Calculated properties

| Formula | Symmetry | System | Functional | Result |
|---|---|---|---|---|
| triclinic C35H4 | P-1 | - | r²SCAN+rVV10 | ρ_calc 2.18 g/cm³; E_compound − E_competing phases 29 meV atom⁻¹; crystal binding energy relative to isolated atoms 7.16 eV atom⁻¹ |
| tetragonal ordered Hg0.5Cd0.25Zn0.25S | I-42m | temperature: 600, bands: hse06, carriers: holes, doping: 19 | perturbation theory (r²SCAN) | ε∞ (AMSET input) 7.2 |